[r2SCAN+rVV10] Cu₃CsS₂ (P3̄m1, trigonal), neutral Cu on the S site (Cu_S), calculated in a cell of 36 atoms (remark: doubtful): calculated widest gap in the density of states around EF = 0.643 eV
[GGA-PBEsol] BaAlGeF (P4/nmm), (101) surface, 7.7 Å film: calculated energy gap = 0.00 eV
[r²SCAN] TaMo, (001) film, about 11 Å thick ({110} on the underlying cubic axes), with Ti for the outermost Ta: calculated energy gap = 0.00 eV
[HSE06+D3(BJ)] V₂HgCdO₆ (P1, triclinic): electron band mass = 0.47 m_0
[GGA-PBEsol] BiScZrLa₂Sb (Imm2, orthorhombic): transverse elastic wave velocity in the polycrystal = 1.897 km/s, Debye temperature (elastic) = 208.5 K
[DFT-LDA] delafossite GaCuO₂, (101̄0) facet, 6.0 Å slab: work function = 6.24 eV
[r²SCAN] BaSrTe2 (R3m), (11-20) surface, 9.4 Å film: ionization potential (IP) = 4.41 eV
[DFT-LDA] In3GaSe2S2 (P3m1), As substituting for S (site 4 of 4), 1 in 12 (remark: doubtful): cell spin magnetic moment = 0.483 μB, maximum spin magnetic moment on a single atom = 0.122 μB
[r²SCAN] NbCs₂Br₂I₄ (C2/m, monoclinic): mean atomic volume = 41.7 A^3/atom
[r2SCAN+D3(BJ)] W₃TaS₇Se (Cm, monoclinic), neutral native S interstitial (Sᵢ), pure-element reservoirs, 24-atom supercell (remark: doubtful: the cells may differ in a second way, such as a distortion that only some of them made, so their differences needn't come from the stated change): energy of formation = 2.54 eV
[r2SCAN+rVV10] MoTaS₂Se₂ (Pmc2₁, orthorhombic): mean atomic volume = 20.3 A^3/atom
[HSE] Hf2ZrTaSi2 (Fmm2), (110) surface, 6.7 Å film: electronic DOS in a window of about ±0.2 eV centered on the Fermi energy = 0.547 states/eV per atom
[GGA-PBEsol] Pb₂AlHf₅ (I4/mcm, tetragonal), (101) facet, 4.9 Å slab: γ_surf = 1.54 J/m2
[r2SCAN+rVV10+SOC] MoIr2 (Cmcm) (remark: doubtful: it includes the strain energy of another functional's geometry): E_f = -0.34 eV per atom
[TASK] LuSi₂NbO₈ (I4̄, tetragonal), Sb atom occupying a Si lattice site (Sb_Si) (site 2 of 2), 1 out of 8: cell spin magnetic moment = 1.001 μB, maximum spin magnetic moment on a single atom = 0.227 μB
[TPSS] RhPdCuAl (F-43m): electronic DOS in a window of about ±0.4 eV centered on the Fermi energy = 0.364 states/eV per atom
[MACE-MPA-0 (machine-learned potential)] In₄Rh₅Nb (P4/mmm, tetragonal): mean atomic volume = 16.9 A^3/atom
[PET-OMAD-S (machine-learned potential)] ReB2-type RuB2 (P63/mmc), (10-10) surface, 10.0 Å film: γ_surf = 2.51 J/m2
[GGA-PBEsol] CuNiCo (P4mm, tetragonal): c13 = 170.0 GPa, c33 = 270.9 GPa, c44 = 132.0 GPa, maximum spin magnetic moment on a single atom = 1.684 μB, Poisson's ratio (Voigt–Reuss–Hill average) = 0.313, longitudinal wave speed cL in a polycrystal = 5.921 km/s
[r²SCAN] L10 FeNi (P4/mmm, tetragonal), Ge atom occupying a Ni lattice site (Ge_Ni), Ge doping level: 6.25%: lattice parameter a = 2.503 Å, lattice parameter c = 3.590 Å, mean distance between the dopant and its 12 nearest neighbours = 2.549 Å, change in cell volume per atom = 0.756 %
[HSE06+D3(BJ)] HfTi2VSe8 (P2/m), sheet, 2 layers: net spin moment = 0.14 μB/atom
[GGA-PBEsol] AgCsTeS₃ (P2₁/c, monoclinic), (001) facet, 12.2 Å slab: γ_surf = 0.50 J/m2
[PET-OMat-S (machine-learned potential)] Cu₄MgCaSi₂Se₆Te₂ (Cm, monoclinic): transverse elastic wave velocity in the polycrystal = 1.948 km/s, Debye temperature (elastic) = 224.3 K
[GGA-PBEsol] Mn₆Nb₇ (R3̄m, rhombohedral), (101̄1) facet, 12.6 Å slab: work function = 4.16 eV